First-principles data

C<sub>14</sub>H<sub>4</sub>Se<sub>12</sub> (P-1), on the lattice of C14H4S12 by r2SCAN+D3(BJ) => avg. NN distance r<sub>NN</sub> 1.486 Å, Se-site bond length averaged over the 2 nearest neighbours 1.888 Å
magnetite (iron(II,III) oxide), +1.5% shear strain between [110] and [001] by r2SCAN (remark: doubtful: the cells may differ in a second way, such as a distortion that only some of them made, so their differences needn't come from the stated change) => avg. NN distance r<sub>NN</sub> 1.923 Å, distance from oxygen to the closest atom in its first coordination shell 1.872 Å, maximum first-shell O–neighbour separation r<sub>max</sub> 2.059 Å
Fe<sub>6</sub>CoNi (P-6m2) by EAM (force field) => incompressibility 125 GPa
Rb<sub>2</sub>NaTa<sub>3</sub>O<sub>9</sub> (P-3m1) by PBEsol => electron effective mass m* 0.39 m₀